Simulation summary

cubic SbNa$_{3}$ (110), 8.0 Å thin film
functional: PET-OMAD-S (machine-learned potential)
surface energy σ: 0.42 J m-2

rhombohedral InGa$_{3}$AlP$_{5}$ (11$\bar{2}$0) (R3m), 7.8 Å thin film
functional: PET-OMat-S (machine-learned potential)
surface energy σ: 0.68 J m-2

cubic PbGe (110) (F$\bar{4}$3m), 11.4 Å thin film
functional: r²SCAN
remark: doubtful: it includes the strain energy of another functional's geometry
surface energy σ: 0.61 J m-2

chalcopyrite MgSnAs2 (I-42d), (110) surface, 6.5 Å film
functional: PBE+D3
remark: doubtful: it includes the strain energy of another functional's geometry
surface energy σ: 0.76 J m-2